AgAu2Zr5Hf in Fmm2, #42, +4.5% biaxial strain in the (001) plane, other dimensions held by MACE-MPA-0 (machine-learned potential) → strain energy per atom 60.12 meV/atom, direction-averaged in-plane stress σip (positive for tension) 8.748 GPa
Cs2SiSe3 in C2/m, +1.8% shear strain between [001] and [010] by SevenNet-l3i5 (machine-learned potential) → strain energy per atom 0.044 meV/atom, stress in shear 0.019 GPa
Nb2Co2MnO8 in C2/c, #15 by PBE+U → magnetic moment 0.85 μB/atom
In2Ni3Sb2 in C2/m, #12, +3% biaxial strain in the (001) plane by WC → computed VBM–CBM gap 0.00 eV
Sc4ZnMgSe8 in F-43m, #216, -2% biaxial strain in the (001) plane by PBEsol → average electron effective mass 0.25 m₀
TiNbTaN3 in P-6m2, #187 by PBE → density of electronic states g(E) within roughly 0.4 eV on either side of the Fermi level 0.361 states/eV per atom
ordered AlP0.25As0.75 in Fmm2, #42 by PBE0 → computed VBM–CBM gap 2.77 eV
InSc6YN8 in Pmm2, #25 by MACE-MPA-0 (machine-learned potential) → G_VRH 136.8 GPa, Young's modulus (Voigt–Reuss–Hill average) 326.9 GPa
PtFeB2 in Amm2, #38 by PET-OMat-S (machine-learned potential) → V/N 9.4 Å³ per atom
HfZr2SnO8 in Pmm2 by PBEsol (remark: doubtful) → harmonic average of the effective mass of holes over crystal directions 1.701 m₀
Ag3Cl2Br in Immm by PBEsol → computed minimum direct energy gap 1.078 eV
Zn2CdMgO4 in Pm, #6 by PBE → a-axis lattice constant 5.427 Å, lattice constant b 3.362 Å, lattice parameter c 5.880 Å, crystal density 5.131 g/cm3, mean NN distance 2.020 Å, interaxial angle β in the conventional cell 90.22 deg
MoCrO6 in P4mm, #99 by PBEsol → lowest zone-center optical phonon frequency (negative if imaginary) -1080 cm⁻¹
GeTi5C5Sn in Cm, #8 by PBEsol → V/N 11.7 Å³ per atom
GeSi2N4 in Pm, -3% uniaxial strain along [001], other dimensions held by HSE06@PBE → computed VBM–CBM gap 5.22 eV
Sr2SiCO6 in R32, #155, +3% biaxial strain in the (0001) plane by PET-OMat-S (machine-learned potential) → lowest zone-center optical phonon frequency (negative if imaginary) 88.07 cm⁻¹